Computed values

| Crystal | Symmetry | Method | Remark | Calculated electronic band gap [eV] | measured |
|---|---|---|---|---|---|
| BaN2O4SrWZr | Cc, No. 9 | HSE06 | - | 2.20 | - |
| Th2SiTe2 | R-3m | HSE06 | without spin-orbit coupling | 0.15 | - |
| BLiS4Zn2 | Pnma, No. 62 | HSE06 | - | 4.04 | - |
| BaKO12SrTi4Y | P2/c, No. 13 | HSE06 | - | 5.92 | - |
| Al5Hf2Ir5Os5Ti2Zr | I-4m2, No. 119 | HSE06 | - | 1.07 | - |
| Mg2WMo5Se8 | P1 | HSE06 | - | 1.91 | - |
| MgBeAlF7 | P213 | HSE06 | - | 9.49 | - |
| As4Mg9Te5Zn2 | R-3m, No. 166 | G0W0 with spin-orbit coupling | - | 1.60 | - |
| KB4CN3 | P-6m2 | HSE06 | - | 2.41 | - |
| N4O4Si5 | Pmn21, No. 31 | HSE06 | - | 6.31 | - |
| AlCa2MgO8ScSi | P21/m, No. 11 | r²SCAN | - | 5.17 | - |
| As2GeO5 | P21, No. 4 | HSE06 | - | 4.98 | - |
| Hf3N5Ti3 | C2/m, No. 12 | r²SCAN | - | 0.00 | - |
| Ag2KS4Sb | I-42m, No. 121 | DD-RSH-CAM with spin-orbit coupling | - | 2.04 | - |
| ArHgXe34 | P-6m2, No. 187 | rev-vdW-DF2 | - | 5.15 | - |
| H3ILi2O6 | P21/m, No. 11 | HSE06 | - | 4.50 | - |
| ordered Mg0.75Zn0.25O | Pm-3m, No. 221 | evGW0 | - | 5.47 | - |
| Al4BFGaHNa8O26Si6 | P1, No. 1 | r²SCAN | - | 3.77 | - |
| Cu2O2Sr | Immm, No. 71 | HSE06 | - | 2.57 | Cu2O2Sr (tetragonal, I41/amd): band gap = 3.3 eV (direct) |
| BP | R3m | HSE06 | - | 2.01 | BP (zinc blende, F-43m): band gap = 2.0 eV |
| Ba3Mo2O9 | R-3c, No. 167 | HSE06 | - | 4.22 | - |
| Dy15O25Tl | P1, No. 1 | HSE06 | 4f levels left out | 4.09 | - |
| BaLu2O4 | Pnma, No. 62 | HSE06 | - | 4.71 | - |
| Ba3Ge4Te | Pnma, No. 62 | HSE06 | - | 1.59 | - |